First-principles data

Formula, Space group, Case, Theory, Remark, Result
GeSiC, "Ima2, orthorhombic", under 1.5 GPa, PET-OMat-S (machine-learned potential), -, atomic volume 13.9 Å³/atom
Pt3Fe3Cu2, "Cmmm, orthorhombic", -, HSE06, -, atomic volume 13.7 Å³/atom
Ti3Mo5, "P4/mmm, tetragonal", +2.4% isotropic strain within the (110) plane, PBEsol, doubtful, energy relative to the unstrained structure 13.73 meV atom⁻¹
Si5C2Sn3, Cm, at 10 GPa, PBEsol, -, atomic volume 16.8 Å³/atom